the reaction SiFCH3* → CH3* + SiF* on Ru(0001) by harmonic transition-state theory on RPBE//rev-vdW-DF2 => log10 of the forward rate constant in s⁻¹ at 200 °C 7.6, log10 of the forward rate constant in s⁻¹ at 300 °C 8.4, log10 of the forward rate constant in s⁻¹ at 400 °C 9.0, log10 of the reverse rate constant in s⁻¹ at 300 °C, per site at unit coverages 7.3
the reaction SiH3N(CH3)2* → N(CH3)2* + SiH3* on Mo(110) by harmonic transition-state theory on RPBE//rev-vdW-DF2 (remark: it probably has a faster way to split) => log10 of the forward rate constant in s⁻¹ at 200 °C 9.3, log10 of the forward rate constant in s⁻¹ at 300 °C 10.1, log10 of the forward rate constant in s⁻¹ at 400 °C 10.6, log10 of the reverse rate constant in s⁻¹ at 300 °C, per site at unit coverages 6.8, log10 of the reactive sticking probability at 300 °C 0.0
N(CH3)2* + NH3* → HN(CH3)2* + NH2* on TiN(100) (N/Ti termination) by harmonic transition-state theory on RPBE//rev-vdW-DF2 (remark: a lower minimum lies just before the saddle) => log10 of the forward rate coefficient in s⁻¹ per surface site at 200 °C, for unit coverages of the reactants 10.9, log10 of the forward rate coefficient in s⁻¹ per surface site at 300 °C, for unit coverages of the reactants 11.2, log10 of the forward rate coefficient in s⁻¹ per surface site at 400 °C, for unit coverages of the reactants 11.5
Ta(NH2)(HF)(ads) → Ta(NH2)(ads) + HF(ads) on ε-TaN(10-11) (N termination) by harmonic transition-state theory on RPBE//rev-vdW-DF2 (remark: freeing the products takes more than this barrier; a reactant or product has no intact minimum) => log10 of the forward rate constant in s⁻¹ at 200 °C 11.4, log10 of the forward rate constant in s⁻¹ at 300 °C 11.7, log10 of the forward rate constant in s⁻¹ at 400 °C 11.9
*RhCl(PF3)2 + *Al → *Rh(PF3)2 + *AlCl on Rh(111) by harmonic transition-state theory on optB88-vdW//rev-vdW-DF2 (remark: the same calculation in rev-vdW-DF2 missed its lab check on barriers) => log10 of the forward rate coefficient in s⁻¹ per surface site at 200 °C, for unit coverages of the reactants 13.0, log10 of the forward rate coefficient in s⁻¹ per surface site at 300 °C, for unit coverages of the reactants 13.1, log10 of the forward rate coefficient in s⁻¹ per surface site at 400 °C, for unit coverages of the reactants 13.1
decomposition of surface-bound NH2N to surface-bound NHN and hydrogen adatom on Ir(111) by harmonic transition-state theory on optB88-vdW//rev-vdW-DF2 (remark: the same calculation in rev-vdW-DF2 missed its lab check on barriers) => log10 of the forward rate constant in s⁻¹ at 200 °C 4.4, log10 of the forward rate constant in s⁻¹ at 300 °C 6.0, log10 of the forward rate constant in s⁻¹ at 400 °C 7.1, log10 of the reverse rate constant in s⁻¹ at 300 °C, per site at unit coverages 4.7
reaction Si(CH3)(OC(CH3)(CHC(CH3)(O)))* → acac* + SiCH3* on Cu(111), acac: acetylacetonate by harmonic transition-state theory on optB88-vdW//rev-vdW-DF2 (remark: the same calculation in rev-vdW-DF2 missed its lab check on barriers) => log10 of the forward rate constant in s⁻¹ at 200 °C 4.6, log10 of the forward rate constant in s⁻¹ at 300 °C 6.0, log10 of the forward rate constant in s⁻¹ at 400 °C 6.9, log10 of the reverse rate constant in s⁻¹ at 300 °C, per site at unit coverages 10.6
scission of surface-bound CHC into surface-bound CH and a carbon adatom on the Al termination of RuAl(100) by harmonic transition-state theory on optB88-vdW//rev-vdW-DF2 (remark: the same calculation in rev-vdW-DF2 missed its lab check on barriers) => log10 of the forward rate constant in s⁻¹ at 200 °C -5.2, log10 of the forward rate constant in s⁻¹ at 300 °C -2.1, log10 of the forward rate constant in s⁻¹ at 400 °C 0.1, log10 of the reverse rate constant in s⁻¹ at 300 °C, per site at unit coverages 5.1